Formula & Space group & Case & Functional & Remark & Result \\
\hline
monoclinic calcium monoaluminate (CaAl2O4) & #11 & Nb-on-Al substitution (Nb_Al) (site 2 of 2), 1 out of 8 & DFT-HSE06 & doubtful: differences from other cells or methods may come from unequal k-meshes, smearings or other settings & largest single-site spin moment (m_max) 1.000 μ_B \\
monoclinic Cu2Al2S3Te & #5 & - & DFT-HSE06 & - & theoretical largest spacing between adjacent energy levels near the Fermi level 2.441 eV; theoretical energy gap between occupied and unoccupied states 2.441 eV \\
KCrS2 & R3m & neutral O interstitial, 28-atom cell, from the pure elements & r2SCAN+rVV10 & - & E_f -1.13 eV \\
tetragonal SrAg2Bi2 & #129 & - & DFT (LDA) & - & theoretical band gap 0.00 eV \\
B2 RhIn & - & Mn-on-Rh substitution (Mn_Rh), 1 out of 16 & r2SCAN+rVV10 & - & average DOS within approximately ±0.4 eV of the Fermi level 0.401 states/eV per atom \\
triclinic In2Ga5P6As & #1 & neutral Ga vacancy defect (Vac_Ga) (site 1 of 5), 42-atom simulation cell & r2SCAN+rVV10 & doubtful & theoretical largest spacing between adjacent energy levels near the Fermi level 1.491 eV \\
BaYPt2P2 & P-3m1 & (11-20) surface, 4.1 Å film & WC & doubtful & average DOS within approximately ±0.2 eV of the Fermi level 0.406 states/eV per atom \\
orthorhombic HfFeP & #62 & - & MS-PBEl & - & average DOS within approximately ±0.4 eV of the Fermi level 0.625 states/eV per atom \\